First-principles data

Within DFT-PBEsol, BiCuTeSe [No. 160] is found to have a bulk modulus of 61 GPa. InGa$_{3}$As$_{4}$ [No. 215] was studied in DFT-r2SCAN, where its bulk modulus equals 68 GPa. Within DD-r²SCANH with spin-orbit coupling, Mg$_{2}$ZnF$_{6}$ [No. 136] is found to have a calculated band gap of 12.0 eV. Ga$_{2}$Te$_{5}$ [No. 12] (temperature: 600, bands: hse06, carriers: holes, doping: 19) was studied in r²SCAN's bands fitted to HSE06's (with spin-orbit coupling), where its band gap of the bands used, in HSE06 with spin-orbit coupling equals 0.79 eV. Within r²SCAN, harmonic, Li$_{3}$PoF [No. 221] is found to have a lowest optical phonon at Γ (negative if imaginary) by r2SCAN of 52 cm⁻¹, a highest phonon at Γ without the LO shift by r2SCAN of 305 cm⁻¹, a lowest phonon among the waves that double the cell (negative if imaginary) by r2SCAN of -27 cm⁻¹, a top of the phonon spectrum by r2SCAN of 446 cm⁻¹ and a frequency of the octahedra's tilt by r2SCAN (negative if imaginary) of 187 cm⁻¹. Within r²SCAN+rVV10, without spin-orbit coupling, at 300 K, ScIn$_{5}$Se$_{3}$S$_{6}$ [No. 185] is found to have a density-of-states mass of the electrons of 1.68 mₑ and a density-of-states mass of the holes of 2.61 mₑ. Within DFT-r2SCAN, PtZn$_{3}$ [No. 221] is found to have a ratio of the second-greatest to the greatest of the three principal plasma energies of 1, a share of sunlight that a flat surface absorbs of 22 %, a transmittance of daylight through a film 10 nm thick of 30 %, a plasmonic quality −ε1/ε2 at 633 nm of 0.87, a reflectance at 633 nm of 67 % and a contrast of the reflectance between polarisations at 633 nm of 0 points. Within r²SCAN, for the best-conducting or the mean polarisation, Cs7GaAs2 [Immm] (wavelength: 555, thickness: 200) is found to have an energy of the lowest plasmon for the best-conducting or the mean polarisation of 1.57 eV. Within isotropic Eliashberg theory in r²SCAN, Ga [No. 15] (remark: relaxed again into space group Cmcm) is found to have a superconducting temperature by isotropic Eliashberg theory of 5.9 K. Experimentally, it has a superconducting temperature of 6.2 K (β, magnetic). Within DFT-r2SCAN, W$_{2}$MoB$_{6}$ [No. 63] is found to have a density of 10.23 g/cm³, an energy above competing phases of 35 meV/atom, a cohesive energy of 6.88 eV/atom and a states at Fermi level of 0.10 per eV per atom. Within DFT-r2SCAN, Ba$_{6}$Mg$_{23}$Si [No. 225] is found to have a volume of 30 Å³/atom. SnTe [Pnma] (temperature: 300) was studied in Boltzmann equation in r²SCAN+rVV10, where its mean lattice thermal conductivity at 300 K by the Boltzmann equation in r2SCAN equals 1.34 W/(m K), its lattice thermal conductivity in its worst direction at 300 K by the Boltzmann equation in r2SCAN equals 0.63 W/(m K), its ratio of the best direction's lattice thermal conductivity to the worst's at 300 K by the Boltzmann equation in r2SCAN equals 3.27, its mean width of the phonons, as a share of their frequency, at 300 K by the Boltzmann equation in r2SCAN equals 1.88 % and its share of the lattice thermal conductivity that is tunnelling between modes at 300 K by the Boltzmann equation in r2SCAN equals 4.37 %. Experiment gives SnTe (Fm-3m) a thermal conductivity of 9.1 W/(m K) (300 K).